Hf<sub>3</sub>PdO in Cmcm, #63 by PET-OMat-S (machine-learned potential) => volume 16.6 Å3/atom
Ir<sub>2</sub>Co<sub>3</sub>PtAl<sub>2</sub> in Pmmm, #47, +1% biaxial (001) strain at constant perpendicular cell length by PET-OMat-S (machine-learned potential) => strain energy per atom 3.228 meV per atom, average in-plane normal stress (+ tensile, − compressive) 3.865 GPa
LaCuAuSn<sub>2</sub> in I-4m2, #119 by r²SCAN+SOC => heat of formation -0.55 eV per atom
Li<sub>5</sub>NBr<sub>2</sub> in Immm, #71 by LAK => volume 17.4 Å3/atom